In1 Mg2 Pd2 Sc5 (space group P4/mbm) by r2SCAN => unscreened intraband plasma energy 2.69 eV, lowest principal unscreened plasma frequency 1.98 eV, ħω of the lowest plasmon 11.90 eV, plasmonic quality factor −ε1/ε2 at 633 nm 0.09, opaque-surface solar absorptance α_sol 43 %, visible transmittance T_vis at a film thickness of 10 nm 29 %
FeNi4Pt4 (space group I4/mmm) by r2SCAN => compression modulus 229 GPa
Cl1 F1 Pu1 (space group P6̄m2) by r2SCAN => hole effective mass along c 8.2 m_0
Cl2 Cs1 (space group I4/mmm) by HSE06 => calculated Eg (direct) 3.23 eV, calculated electronic band gap Eg with SOC included 3.22 eV
Dy2 Rb3 S6 Tm1 (space group C2/m) by r2SCAN+rVV10 shifted to the HSE06 gap (remark: 4f levels left out) => direct-transition absorption onset at α = 1 × 10⁴ cm⁻¹ 3.91 eV, calculated onset energy in excess of the band gap Eg 0.70 eV, direct-transition absorption onset at α = 10 × 10⁴ cm⁻¹ 3.97 eV, direct-transition absorption coefficient α(589 nm) 0.00 per μm, ideal solar cell efficiency η (thickness L = 0.5 μm, direct absorption) 0.1 %
Sn2 Sr1 Zn2 (space group P4/nmm) by r2SCAN => optical dielectric constant (real part, 633 nm) 11, imaginary part of the dielectric function at 633 nm 25
Al1 Cu4 Ti1 (space group Cmmm) by r2SCAN (remark: metallic, and in good metals electrons carry most of the heat) => κe (Wiedemann–Franz, 300 K) 41 W/mK, K/G 2.53, vl 5.73 km s⁻¹, shear wave velocity 2.92 km s⁻¹, average speed of sound 3.27 km s⁻¹, ΘD 417 K, minimum lattice thermal conductivity κ_min 1.2 W/mK
Ca5 Ga6 O14 (space group Cmc2₁) by r2SCAN => pressure derivative of the band gap 32.9 meV/GPa, calculated slope of Eg versus the natural logarithm of volume -3.49 eV, calculated V(∂Eg^dir/∂V) -3.49 eV, B 106 GPa
C5 Ca2 Ni3 Sr2 (space group C2/m) by r2SCAN => CIE L* 65, colour parameter a* 0.00, CIELAB yellow-blue coordinate b* 4, CIELAB chroma C* 4
Dy1 K1 Mo2 O8 (space group Pbcn) by r2SCAN (remark: 4f levels left out) => pressure derivative of the band gap -2.2 meV/GPa, calculated slope of Eg versus the natural logarithm of volume 0.07 eV, calculated V(∂Eg^dir/∂V) 0.07 eV, B 31.0 GPa
Cl6 Sn1 V2 (space group C2/m) by r2SCAN+U+rVV10 shifted to the HSE06 gap => refractive index at 589 nm for light polarized at 37° to a 1.97, index of refraction for b-polarized light (589 nm) 2.07, refractive index (589 nm, 48° from c) 2.11
Ga3 Gd1 Ru1 (space group Pm3̄m) by r2SCAN (remark: metallic, and in good metals electrons carry most of the heat) => K/G 1.81, vl 4.83 km s⁻¹, shear wave velocity 2.72 km s⁻¹, average speed of sound 3.03 km s⁻¹, ΘD 347 K, minimum lattice thermal conductivity κ_min 0.85 W/mK
Mn1 Sn3 Te4 (space group Cmmm) by r2SCAN+rVV10 => maximum spin moment within an atomic sphere 4.48 Bohr magnetons
Hf1 Pu3 Te8 Tl3 (space group R3̄m) by r2SCAN+rVV10 => calculated Eg (direct) 0.74 eV, calculated electronic band gap Eg with SOC included 0.57 eV
F8 Hg2 Sn1 (space group C2/m) by r2SCAN => mercury 5d occupation number per atom 9.9, occupied Hg 5d band center relative to the valence band maximum -3.46 eV, tin 5s occupation number per atom 0.5, occupied Sn 5s band center relative to the valence band maximum -6.74 eV, tin 5p occupation number per atom 0.6, occupied Sn 5p band center relative to the valence band maximum -4.10 eV
As1 Cl1 Eu1 O2 (space group P2₁/m) by r2SCAN shifted to the HSE06 gap => long-wavelength refractive index 1.97, electronic dielectric constant 3.87, 589 nm refractive index 2.12, zero-frequency electronic birefringence Δn(0) 0.175, Δn(589 nm) 0.252, direct-transition absorption onset at α = 1 × 10⁴ cm⁻¹ 2.43 eV
Ag1 In3 Mg12 (space group P4/mmm) by r2SCAN => electronic DOS at the Fermi energy 0.36 per eV per atom
Ca2 Ge1 N2 (space group Cmce) by r2SCAN => germanium 4s occupation number per atom 1.3, band center ε_4s − EF of occupied Ge states -9.05 eV, germanium 4p occupation number per atom 2.1, band center ε_4p − EF of occupied Ge states -3.67 eV, nitrogen 2p occupation number per atom 4.6, band center ε_2p − EF of occupied N states -2.62 eV
Ge6 Pr2 Zn3 (space group Cmcm) by r2SCAN => unscreened intraband plasma energy 2.90 eV, lowest principal unscreened plasma frequency 1.69 eV, ħω of the lowest plasmon 14.98 eV, opaque-surface solar absorptance α_sol 44 %, visible transmittance T_vis at a film thickness of 10 nm 16 %, width of the hyperbolic region 0.00 eV
ordered NaBr₀.₅Cl₀.₅ (space group R3̄m) by r2SCAN => electron DOS mass mde 0.37 m_0, conduction-band effective DOS at room temperature 5.7e+18 cm^-3, energy difference between the first and second conduction bands 1.88 eV, hole effective mass 2.5 m_0, m*_DOS,h 5.9 m_0, valence-band effective DOS at room temperature 3.6e+20 cm^-3
ordered K₀.₂Na₀.₈I (space group Immm) by r2SCAN+rVV10 shifted to the HSE06 gap => long-wavelength refractive index 1.82, electronic dielectric constant 3.32, 589 nm refractive index 1.87, zero-frequency electronic birefringence Δn(0) 0.001, Δn(589 nm) 0.002, Abbe's number 25
Br4 Mg1 Na2 (space group Cmmm) by r2SCAN+rVV10 shifted to the HSE06 gap => direct-transition absorption onset at α = 1 × 10⁴ cm⁻¹ 5.56 eV, calculated onset energy in excess of the band gap Eg 0.08 eV, direct-transition absorption onset at α = 10 × 10⁴ cm⁻¹ 6.34 eV, direct-transition absorption coefficient α(589 nm) 0.00 per μm, ideal solar cell efficiency η (thickness L = 0.5 μm, direct absorption) 0.0 %
Mg2Cu3In (space group P63/mmc) by r2SCAN => absorption cross section per particle volume (C_abs/V) for a small sphere immersed in water, 400 to 700 nm 14 μm²/μm³, absorption cross section per particle volume (C_abs/V) for a small sphere immersed in water, 700 to 1350 nm 3.5 μm²/μm³
Al1 Ho2 Ni2 (space group Immm) by r2SCAN => V/N 18.2 Å3/atom
Ba1 Cr1 Cu1 S3 (space group P2₁/m) by r2SCAN => b-axis electron effective mass 0.83 m_0, effective mass of electrons at an angle of 19° to the normal of the (100) plane 2.9 m_0, effective electron mass at 19° to the c direction 3.8 m_0
Cr1 O12 P3 Ti1 (space group P1) by HSE06 => max. abs. magnetic moment per Cr atom (within atomic spheres) 1.10 Bohr magnetons, max. abs. magnetic moment per O atom (within atomic spheres) 0.12 Bohr magnetons
ordered CdTe₀.₂S₀.₈ (space group I4̄m2) by r2SCAN+SOC => magnitude of the valence-band spin splitting 0.00 meV, spin-splitting coefficient αVB 0.06 eV Å, spin-splitting energy ΔE (CB) 0.00 meV
Ba2 Sr1 Te3 (space group P3̄m1) by r2SCAN+rVV10 => ⟨q_Bader⟩(Ba) 1.41 e, ⟨q_Bader⟩(Sr) 1.50 e, ⟨q_Bader⟩(Te) -1.44 e
B1 Zr2 (space group C2/m) by r2SCAN => ⟨q_Bader⟩(Zr) 0.82 e, ⟨q_Bader⟩(B) -1.64 e
ordered KBr₀.₂₅Cl₀.₇₅ (space group Cmmm) by r2SCAN+rVV10 => energy separation between the two highest valence bands 0.03 eV
Co1 Cu2 Fe3 O24 P6 (space group R3) by r2SCAN+U => me* 4.70 m_0
C₆H₈Cl₂N₄ (space group C2/c) by r2SCAN+rVV10 => principal component of the electric field gradient at the chlorine site 4.12 ×10²¹ V/m², electric field gradient asymmetry η at the chlorine nucleus 0.77, magnitude of CQ(Cl) 8.15 MHz, max. NQR freq. (Cl) 4.45 MHz